Simulation summary

| formula | space group | functional | result |
|---|---|---|---|
| Zr4Co7Ga6 | Im-3m | DFT-r2SCAN | elastic stiffness C11 211 GPa; elastic stiffness C12 102 GPa; elastic stiffness C44 93.1 GPa |
| monoclinic Ni3Zn9Zr | C2/m | DFT-r2SCAN | elastic stiffness C11 227 GPa; elastic stiffness C12 74.2 GPa; elastic stiffness C13 77.3 GPa; elastic stiffness C22 200 GPa; elastic stiffness C23 120 GPa; elastic stiffness C33 193 GPa |